{"formula": "[Ce(C₂O₄)(OH)(H₂O)₅]⁺ in aqueous solution", "case": "square antiprismatic, singlet, ligand bound by 2 carboxyl O; ligand, in any protonation state: oxalate", "xc": "B3LYP-D4/C-PCM with 12 explicit outer waters", "avg. d(Ce–O_carboxyl) [Å]": 2.377, "average Ce–O(hydroxide) bond length [Å]": 2.047, "average cerium–water bond length [Å]": 2.533, "count of donated hydrogen bonds to outer-sphere water": 10, "no. of H-bonds accepted from outer H₂O": 4}